Simulation summary

- HfPtSi (space group F-43m, no. 216), uniaxial strain ∥ [001]: +1%: PBE strain energy per atom 0.723 meV atom⁻¹, axial stress under uniaxial loading (tensile positive) 1.261 GPa
- TaMoIr3Co3 (space group Amm2, no. 38), -0.75% isotropic strain within the (010) plane: MACE-MPA-0 (machine-learned potential) strain energy per atom 2.499 meV atom⁻¹, mean in-plane normal stress in the tension-positive convention -3.976 GPa
- Ta2O5 (space group Cmmm), +4.5% biaxial strain in the (001) plane: PET-MAD-S 1.6 (machine-learned potential) strain energy per atom 84.75 meV atom⁻¹, mean in-plane normal stress in the tension-positive convention 19.99 GPa
- dicalcium ruthenate (space group Cmce, no. 64), -2% isotropic strain within the (001) plane: PBEsol (remark: doubtful) strain energy per atom 7.421 meV atom⁻¹, mean in-plane normal stress in the tension-positive convention -4.660 GPa
- Ga2Al3P2As3 (space group Cm, no. 8), +3.6% isotropic strain within the (001) plane: PBE strain energy per atom 20.69 meV atom⁻¹, mean in-plane normal stress in the tension-positive convention 3.987 GPa
- GeSiO4 (space group Cmmm, no. 65), -2% isotropic strain within the (001) plane: PET-OMat-S (machine-learned potential) strain energy per atom 9.134 meV atom⁻¹, mean in-plane normal stress in the tension-positive convention -8.721 GPa
- LaFe4P12 (space group Im-3), -0.8% uniaxial strain along [111]: PET-OMAD-S (machine-learned potential) strain energy per atom 0.770 meV atom⁻¹, axial stress under uniaxial loading (tensile positive) -2.204 GPa
- TaNbN2 (space group Pmm2, no. 25), +1.2% isotropic strain within the (100) plane: PET-MAD-S 1.6 (machine-learned potential) strain energy per atom 6.041 meV atom⁻¹, mean in-plane normal stress in the tension-positive convention 7.393 GPa
- Ge2SiN4 (space group I-42d, no. 122), -2.25% isotropic strain within the (100) plane: r2SCAN strain energy per atom 10.57 meV atom⁻¹, mean in-plane normal stress in the tension-positive convention -6.814 GPa
- ZrTiSe4, 2D sheet, isotropic in-plane strain of -1%: PBEsol strain energy per atom 2.547 meV atom⁻¹, average in-plane stress (tensile positive) -0.899 N/m
- wurtzite gallium nitride, +2.4% isotropic strain within the (11-20) plane: WC (remark: doubtful: it includes the strain energy of another functional's geometry) strain energy per atom 29.92 meV atom⁻¹
- W3MoS8, 2D sheet, uniaxially strained in-plane by +2%, normal to a shortest lattice vector, remaining dimensions unchanged: MACE-MPA-0 (machine-learned potential) strain energy per atom 5.084 meV atom⁻¹, uniaxial stress (tension positive) 2.704 N/m
- tungsten trioxide (space group Pm-3m, no. 221), uniaxial strain ∥ [001]: -1%: PBEsol strain energy per atom 3.040 meV atom⁻¹, axial stress under uniaxial loading (tensile positive) -6.756 GPa
- In3PAsSb (space group Cm), -2.4% biaxial strain in the (001) plane: PBEsol strain energy per atom 9.238 meV atom⁻¹, mean in-plane normal stress in the tension-positive convention -2.107 GPa
- rock-salt titanium nitride, uniaxial strain ∥ [001]: +1.5%: PET-OMat-S (machine-learned potential) strain energy per atom 2.844 meV atom⁻¹, axial stress under uniaxial loading (tensile positive) 6.194 GPa
- PbGe5 (space group P21, no. 4), +2% isotropic strain within the (001) plane: SevenNet-l3i5 (machine-learned potential) strain energy per atom 2.637 meV atom⁻¹, mean in-plane normal stress in the tension-positive convention 0.798 GPa
- HfZrCl8 (space group P2, no. 3), +2% isotropic strain within the (100) plane: MACE-MPA-0+D3(BJ) (machine-learned potential) strain energy per atom 1.567 meV atom⁻¹, mean in-plane normal stress in the tension-positive convention 0.407 GPa
- body-centered tetragonal tin (space group I4/mmm, no. 139), +1.2% isotropic strain within the (110) plane: PBEsol (remark: doubtful) strain energy per atom 1.425 meV atom⁻¹
- aluminum chloride, 2D sheet, isotropic in-plane strain of -2%: r2SCAN strain energy per atom 6.749 meV atom⁻¹, average in-plane stress (tensile positive) -1.315 N/m
- BaHgPb (space group C2/m, no. 12), +4.5% isotropic strain within the (001) plane: SevenNet-0 (machine-learned potential) strain energy per atom 14.37 meV atom⁻¹, mean in-plane normal stress in the tension-positive convention 1.394 GPa
- CdZnSSe (space group Pmc21, no. 26), uniaxial strain ∥ [010]: -1.2%: PBEsol strain energy per atom 0.720 meV atom⁻¹, axial stress under uniaxial loading (tensile positive) -0.756 GPa
- Co3Cu4 (space group R-3m, no. 166), +3% biaxial strain parallel to (0001), zero out-of-plane strain: PET-OMat-S (machine-learned potential) strain energy per atom 23.68 meV atom⁻¹, mean in-plane normal stress in the tension-positive convention 10.40 GPa
- zinc-blende indium phosphide (space group F-43m, no. 216), sheared by +2.4% between the [110] and [001] axes: Vashishta (force field) strain energy per atom 1.682 meV atom⁻¹, shear stress 0.888 GPa
- Cu4ICl3 (space group P-43m, no. 215), -1% isotropic strain within the (111) plane: MACE-MPA-0 (machine-learned potential) strain energy per atom 0.836 meV atom⁻¹, mean in-plane normal stress in the tension-positive convention -0.600 GPa
- Ge3Si3N8 (space group Imm2, no. 44), +3% biaxial strain parallel to (001), zero out-of-plane strain: r2SCAN (remark: doubtful) strain energy per atom 31.08 meV atom⁻¹
- zinc-blende aluminum phosphide (space group F-43m, no. 216), -3% biaxial strain parallel to (110), zero out-of-plane strain: PET-OMat-S (machine-learned potential) strain energy per atom 24.46 meV atom⁻¹, mean in-plane normal stress in the tension-positive convention -6.631 GPa
- CdZn2O3 (space group Cm, no. 8), uniaxial strain ∥ [100]: +2.25%: PET-OMat-S (machine-learned potential) strain energy per atom 1.913 meV atom⁻¹, axial stress under uniaxial loading (tensile positive) 2.061 GPa
- HfZrNb2O8 (space group Pm, no. 6), uniaxial strain ∥ [001]: +1.5%: PBEsol strain energy per atom 1.072 meV atom⁻¹, axial stress under uniaxial loading (tensile positive) 2.459 GPa
- CdHgSSe (space group R3m), -4.5% biaxial strain in the (0001) plane, other dimensions held: PBEsol strain energy per atom 48.83 meV atom⁻¹, mean in-plane normal stress in the tension-positive convention -6.889 GPa
- rock-salt MgSe (space group Fm-3m), -1.2% biaxial strain in the (111) plane: MACE-MPA-0 (machine-learned potential) strain energy per atom 2.588 meV atom⁻¹, mean in-plane normal stress in the tension-positive convention -1.696 GPa
- layered perovskite distrontium ruthenate, +2% isotropic strain within the (100) plane: PET-OMat-S (machine-learned potential) strain energy per atom 7.614 meV atom⁻¹, mean in-plane normal stress in the tension-positive convention 4.233 GPa
- GeTiO4 (space group P-3m1, no. 164), uniaxial strain ∥ [11-20]: +2.25%: MACE-MPA-0 (machine-learned potential) strain energy per atom 1.849 meV atom⁻¹, axial stress under uniaxial loading (tensile positive) 1.147 GPa